Sr$_3$CuNb$_2$O$_9$ [C2/m] was studied in r2SCAN+U, where its number of electrons in occupied 3d states per Cu atom equals 9.1, its copper 3d band centre (filled states only, valence band top at zero) equals -3.19 eV, its number of electrons in occupied 4d states per Nb atom equals 2.6, its niobium 4d band centre (filled states only, valence band top at zero) equals -3.97 eV, its number of electrons in occupied 2p states per O atom equals 5.1 and its oxygen 2p band centre (filled states only, valence band top at zero) equals -2.46 eV.
MoCoIr2 [Amm2] was studied in r2SCAN, where its number of electrons in occupied 4d states per Mo atom equals 5.2, its occupied Mo 4d band center relative to the Fermi level equals -3.56 eV, its number of electrons in occupied 3d states per Co atom equals 7.7, its occupied Co 3d band center relative to the Fermi level equals -2.54 eV, its number of electrons in occupied 5d states per Ir atom equals 7.9 and its occupied Ir 5d band center relative to the Fermi level equals -3.96 eV.